DFT results

According to PET-OMat-S (machine-learned potential), CdInSbSe [No. 160] (remark: without LO-TO splitting) has a maximum zone-center phonon frequency (no LO-TO splitting) of 172 cm-1.